DFT results

## AgCu2PS4 [Pmn2_1]
HSE06 results
calculated bandgap: 2.5 eV

## Cu2CoSnS4 [I-42m], (001) surface
r²SCAN results
IP: 5.3 eV

## Hf3Si2 [P4/mbm], (1 0 0) surface
r²SCAN+rVV10 results
surface energy σ: 2.6 J/m2

## V2SiO4 [Fd-3m]
r²SCAN+U results
D_calc: 4.61 g/cm3
energy above the convex hull of competing phases: -43 meV per atom

## AgMg2AlS4 [I-42m], (1 0 2) surface
r²SCAN+rVV10 results
IP: 5.9 eV

## BaAu2P4 [Fddd]
AMSET without the carriers' screening of phonons (r²SCAN's bands fitted to HSE06's, with spin-orbit coupling) results
μ_h (AMSET, 600 K): 40 cm² V⁻¹ s⁻¹
AMSET thermopower at 600 K for 10¹⁹ cm⁻³ hole doping: 400 μV/K
AMSET hole mobility along the second-best axis at 600 K: 44 cm² V⁻¹ s⁻¹
hole POP scattering rate at 600 K (undoped crystal): 139.0 per ps
relative contribution of polar optical phonons to hole scattering in the pure crystal at 600 K: 94 %
best-to-worst-axis S²σ ratio at 600 K from AMSET, at the hole concentration that maximises the best-axis S²σ: 495.9

## SrPd3O6 [Cmmm]
Boltzmann equation in r²SCAN results
remark: without scattering by electrons
ratio of maximum to minimum directional lattice thermal conductivity at 300 K from the Boltzmann transport equation with the r2SCAN functional: 1.10
smallest eigenvalue of the κ_L tensor at 300 K (r2SCAN-BTE): 33.54 W/m·K
r2SCAN BTE lattice thermal conductivity at 300 K, averaged over x, y and z: 35.33 W/m·K

## perovskite Ti3AlC
r²SCAN results
plasma frequency anisotropy ω_p,mid/ω_p,max along the principal axes: 1
α_sol (flat surface): 50 %
luminous transmittance in daylight (200 nm film): 0.00 %
Q_LSP (−ε′/ε″) at 555 nm: 0.00
reflectivity R(λ = 555 nm): 54 %
reflectivity difference ΔR between polarisations at λ = 555 nm: 0 points

## LaRh3Sb2 [C2/m]
r²SCAN results
atomic volume: 20 Å³ per atom

## Ba2In7Ge [P4mm]
r²SCAN results
ω_log (r2SCAN): 6.7 meV
defect-free London length λ_L with the r2SCAN functional: 62 nm
clean-limit coherence length (r2SCAN): 1112 nm
r2SCAN product λ⟨ω²⟩ of EPC constant and mean square phonon frequency: 49 meV²

## Ag2CdSnSe2S2 [C2]
r²SCAN results
magnetic moment per atom: 0.0 Bohr magnetons per atom

## InAsSe [Pnma]
G0W0 with spin-orbit coupling results
calculated bandgap: 1.4 eV